Computed values

When the gas-phase reaction ZnMe(acac) → Zn(acac) + Me (acac: acetylacetonato) is calculated with ωB97M(2)//PBE0-D3(BJ) (remark: the same calculation in ωB97M-V missed its lab check), the bond dissociation enthalpy at 298 K is 313.3 kJ/mol.
When the gas-phase reaction Si(CH2tBu)(OMe)3 → Si(OMe)3 + CH2tBu is calculated with r2SCAN-D4//PBE0-D3(BJ), the bond dissociation enthalpy at 298 K is 358.0 kJ/mol.